Computed values

At the RPBE on rescaled PBEsol geometries level, a freestanding 1.13-nm-thick (111)-oriented thin film of Pt in Fm-3m (5 atomic layers, with 7.5 Cl atoms/nm² adsorbed in an ordered layer on the top face) shows a density of states at the Fermi energy per conductor atom of 2.40 states/(eV atom). At the LAK on r2SCAN geometries level, an O atom (bonded to 3 Ga at 1.82 to 1.95 Å) in amorphous Ga-Zn oxide (Ga:Zn = 5:1) (defect-free, quenched sample 5) (remark: such values missed their lab check; a learned potential made the glass) shows a ¹⁷O quadrupolar coupling constant C_Q of 5.83 MHz. According to LDA on r2SCAN+rVV10 geometries, (111)-oriented polar orthorhombic HfO2 (space group Pca2_1) between short-circuited (0001)-oriented ruthenium electrodes (6 cation planes thick, hcp Ru strained to fit the film, abrupt single-domain model, polarization counted from cubic fluorite, with 1/2 F added for each outermost cation at its top interface, polarized away from the top interface) (remark: not checked against measurements; includes any change in the interface's reconstruction) has an energy change from the stoichiometric interface (relative to F2 at 0 K, uncorrected) of -3.24 eV per F added. At the RPBE//rev-vdW-DF2 level, the reaction Rh(CH2CHCH2)(CO)2* → Rh(CO)2* + CH2CHCH2* on Al/Rh-terminated RhAl(110) precovered with 4.0 C2H5 per nm² (1.01 nm² cell) (remark: DFT didn't follow the whole path) shows a TS energy vs. gas-phase reactant of 1.73 eV and an E_TS(covered) − E_TS(clean), both relative to the gas phase of 2.42 eV.